{"formula": "ZnSiN2(11-20) surface", "sg": "P3m1", "case": "t_film = 9.1 Å", "xc": "PBEsol+D3(BJ)", "electron affinity [eV]": 4.09}
{"formula": "FeAs4", "sg": "C2/c", "xc": "PBEsol", "bulk modulus [GPa]": 112}
{"formula": "AuCu2", "sg": "P-3m1", "xc": "PET-OMat-S (machine-learned potential)", "volume [Å³/atom]": 14.2}
{"formula": "Hf2CO", "sg": "R-3m", "case": "(10-10) surface, 5.6 Å film", "xc": "r2SCAN", "work function [eV]": 4.02}